PET-MAD, harmonic, on a structure that the potential relaxed and DFT didn't gives Zr₃CO₄ (space group P2₁/m) a lowest optical phonon at Γ (negative if imaginary) by a learned potential of 27 cm⁻¹, a highest phonon at Γ without the LO shift by a learned potential of 714 cm⁻¹, a lowest phonon among the waves that double the cell (negative if imaginary) by a learned potential of 13 cm⁻¹, a most imaginary phonon (negative, or 0 if there is none) by a learned potential of 0 cm⁻¹, a top of the phonon spectrum by a learned potential of 716 cm⁻¹ and a mean phonon frequency by a learned potential of 369 cm⁻¹.
PET-OMat, harmonic, on a structure that the potential relaxed and DFT didn't gives W₄CrFePtCu (space group P4/nmm) a lowest optical phonon at Γ (negative if imaginary) by a learned potential of 18 cm⁻¹, a highest phonon at Γ without the LO shift by a learned potential of 246 cm⁻¹, a lowest phonon among the waves that double the cell (negative if imaginary) by a learned potential of -65 cm⁻¹, a most imaginary phonon (negative, or 0 if there is none) by a learned potential of -65 cm⁻¹ and a top of the phonon spectrum by a learned potential of 259 cm⁻¹.
PET-OMat, harmonic, on a structure that the potential relaxed and DFT didn't gives Sc₇Si₃ (space group I4/mcm) a lowest optical phonon at Γ (negative if imaginary) by a learned potential of -31 cm⁻¹, a highest phonon at Γ without the LO shift by a learned potential of 329 cm⁻¹, a lowest phonon among the waves that double the cell (negative if imaginary) by a learned potential of -37 cm⁻¹, a most imaginary phonon (negative, or 0 if there is none) by a learned potential of -37 cm⁻¹ and a top of the phonon spectrum by a learned potential of 329 cm⁻¹.
PET-OMat, harmonic, on a structure that the potential relaxed and DFT didn't gives BaSc₂Sn₃ (space group C2/m) a lowest optical phonon at Γ (negative if imaginary) by a learned potential of 18 cm⁻¹, a highest phonon at Γ without the LO shift by a learned potential of 255 cm⁻¹, a lowest phonon among the waves that double the cell (negative if imaginary) by a learned potential of 10 cm⁻¹, a most imaginary phonon (negative, or 0 if there is none) by a learned potential of 0 cm⁻¹, a top of the phonon spectrum by a learned potential of 255 cm⁻¹ and a mean phonon frequency by a learned potential of 117 cm⁻¹.
PET-OMat, harmonic, on a structure that the potential relaxed and DFT didn't gives Co₄Sn₅ (space group C2/m) a lowest optical phonon at Γ (negative if imaginary) by a learned potential of 5 cm⁻¹, a highest phonon at Γ without the LO shift by a learned potential of 296 cm⁻¹, a lowest phonon among the waves that double the cell (negative if imaginary) by a learned potential of -15 cm⁻¹, a most imaginary phonon (negative, or 0 if there is none) by a learned potential of -15 cm⁻¹ and a top of the phonon spectrum by a learned potential of 296 cm⁻¹.
PET-OMat, harmonic, on a structure that the potential relaxed and DFT didn't predicts that ErH₂(BH₄) (space group Pban) has a lowest optical phonon at Γ (negative if imaginary) by a learned potential of 45 cm⁻¹, a highest phonon at Γ without the LO shift by a learned potential of 2374 cm⁻¹, a lowest phonon among the waves that double the cell (negative if imaginary) by a learned potential of 30 cm⁻¹, a most imaginary phonon (negative, or 0 if there is none) by a learned potential of 0 cm⁻¹, a top of the phonon spectrum by a learned potential of 2382 cm⁻¹ and a mean phonon frequency by a learned potential of 976 cm⁻¹.
PET-OMat, harmonic, on a structure that the potential relaxed and DFT didn't gives Ni₂TiSiO₆ (space group P2₁/c) a lowest optical phonon at Γ (negative if imaginary) by a learned potential of 95 cm⁻¹, a highest phonon at Γ without the LO shift by a learned potential of 1021 cm⁻¹, a lowest phonon among the waves that double the cell (negative if imaginary) by a learned potential of 64 cm⁻¹, a most imaginary phonon (negative, or 0 if there is none) by a learned potential of 0 cm⁻¹, a top of the phonon spectrum by a learned potential of 1029 cm⁻¹ and a mean phonon frequency by a learned potential of 404 cm⁻¹.
PET-OMat, harmonic, on a structure that the potential relaxed and DFT didn't predicts that FeNi₂Au (space group Cmcm) has a lowest optical phonon at Γ (negative if imaginary) by a learned potential of 8 cm⁻¹, a highest phonon at Γ without the LO shift by a learned potential of 284 cm⁻¹, a lowest phonon among the waves that double the cell (negative if imaginary) by a learned potential of 3 cm⁻¹, a most imaginary phonon (negative, or 0 if there is none) by a learned potential of 0 cm⁻¹, a top of the phonon spectrum by a learned potential of 300 cm⁻¹ and a mean phonon frequency by a learned potential of 172 cm⁻¹.